Calculations on MgLiP (P4/nmm) with LDA yield a V/N of 15 Å³/atom. Calculations on PdAuAg2Si6 (P2) with SCAN+rVV10 yield a DOS near EF (about ±0.2 eV) of 0.315 states/eV per atom. With PBEsol, we obtain for CdCrSi4O10 (P4/ncc) (with the lattice vectors of MgCrSi4O10) a total magnetic moment per atom of 0.2 μB per atom. Calculations on Hf2GeSiO8 (P-4m2) (biaxial ε∥ = +0.5%, (001) plane) with PBEsol yield an out-of-plane strain ε⊥ for the (001) orientation of -0.508 %. With PBEsol, we obtain for BiInSb2Te6 (Imm2) (shear strain of +3.6% between the [001] and [010] directions) a DOS near EF (about ±0.2 eV) of 0.460 states/eV per atom, an E_strained − E_unstrained of 0.138 meV atom⁻¹ and a shear stress τ of 0.058 GPa. With B1WC, we obtain for Ba4CaO5 (I4/m) a computed Eg of 3.4 eV. With PBEsol+D3, we obtain for Li5AgSe4 (C2/m) a V/N of 21 Å³/atom. Calculations on MgZnO2 (I-42d) with rigid-ion Morse (force field) yield a V/N of 12 Å³/atom. Calculations on SrPbBi4O8 (Cm) with RS-DDH yield a computed Eg^dir of 3.524 eV. With vdW-DF-cx, we obtain for face-centered cubic Ar (external pressure of 3 GPa) a V/N of 28 Å³/atom. With HSE06, we obtain for ZrNb2VN4 (P2/m) (moments aligned ferromagnetically) a computed Eg of 0.0 eV. With r2SCAN-L, we obtain for CuVO3 (Im-3) (under biaxial strain of +1.6% in the (111) plane, other dimensions fixed) a computed Eg of 0.0 eV. Calculations on ScBi3Sb2Te9 (P3m1) with LDA yield a computed Eg^dir of 0.356 eV. Calculations on D024 TiPt3 (P63/mmc) (-2% biaxial strain in the (0001) plane) with r2SCAN yield an E_strained − E_unstrained of 19.66 meV atom⁻¹ and a half-trace of the in-plane stress tensor (compression negative) of -10.41 GPa. With vdW-DF-cx, we obtain for Au3AgIn3Sb2 (F222) a computed Eg of 0.0 eV. Calculations on PbBiAsO5 (P-1) with AM05 (remark: doubtful) yield a reciprocal of the direction-averaged inverse hole effective mass of 1.534 mₑ. Calculations on Fe7Pb (I4/mmm) with MACE-MPA-0 (machine-learned potential) yield a Hill-averaged shear modulus GH of 57.99 GPa, an E_Hill of 154.4 GPa, an elastic stiffness coefficient c11 of 240.8 GPa, an elastic stiffness coefficient c12 of 76.60 GPa, an elastic stiffness coefficient c13 of 135.3 GPa and an elastic stiffness coefficient c33 of 194.8 GPa. With PBEsol+DMFT, we obtain for NiO (Pca21) (on the lattice of SnO) a largest long-lived d-shell local moment in the paramagnetic state of 1.839 μ_B and a largest instantaneous d-electron local moment of 1.893 μ_B. Calculations on TaRhCoZn (F-43m) (biaxial ε∥ = +3.6%, (110) plane) with PET-OMat-S (machine-learned potential) yield a V/N of 15 Å³/atom. With HSE06, we obtain for a 2D sheet of Ge2SeTe (remark: doubtful) a valence band maximum below the vacuum level of 4.3 eV. With MS-PBEl, we obtain for CaTiMnP2 (I-4m2) a computed Eg of 0.0 eV. Calculations on Ge2SnS2Te (I4/mmm) with PET-MAD-S 1.6 (machine-learned potential) yield a V/N of 25 Å³/atom. With PBEsol, we obtain for Ti3Ag3Au (Cmmm) (biaxial ε∥ = -0.8%, (010) plane) a DOS near EF (about ±0.4 eV) of 0.625 states/eV per atom, an electron spin polarization in an energy window around EF of 8.02 %, a maximum site-projected spin moment of 0.489 μ_B, an E_strained − E_unstrained of 1.219 meV atom⁻¹ and a half-trace of the in-plane stress tensor (compression negative) of -1.409 GPa. Calculations on FeNiLi2 (P4mm) with r2SCAN yield a DOS near EF (about ±0.2 eV) of 0.701 states/eV per atom, an avg. Fermi velocity vF of 3.783 10⁵ m/s, an electron spin polarization in an energy window around EF of -58.40 % and a maximum site-projected spin moment of 2.838 μ_B.